Simulation summary

Crystal & Case & Theory & Remark & Result \\
\hline
hydroxylated m-ZrO$_2$(001) slab with 7.5 bridge-bonded OH per nm² of surface & Zr atom (in C9H17N2Zr; bonded to 2 N and 5 C, and to 3 O of the surface) of the adsorbed product of the step O-H* + ZrCp(NMe2)3 → O-Zr(C5H5)(NMe2)2* + HNMe2, at a coverage of 0.93/nm² & r2SCAN+rVV10 & the product may have lower forms & shortest bond length Zr-N 2.12 Å; longest bond length Zr-N 2.26 Å; shortest bond length Zr-C 2.59 Å; longest bond length Zr-C 2.63 Å; shortest bond length Zr-O (to the surface) 2.17 Å; longest bond length Zr-O (to the surface) 2.36 Å \\
α-cristobalite SiO2(101) with 4.9 F per nm² & Zr atom (in C6H18N3Zr; bonded to 3 N, and to F and O of the surface) of reacted Zr(NMe2)4 (split into C6H18FN3Zr (with F from the slab, on O and Si) and C2H6N (on Si)), coverage 0.61 per nm² & r2SCAN+rVV10 & other products may be lower & shortest bond length Zr-N 2.01 Å; longest bond length Zr-N 2.23 Å; bond length Zr-F (to the surface) 1.94 Å; bond length Zr-O (to the surface) 2.59 Å; height above the adsorbate-free surface's top heavy atom 1.2 Å \\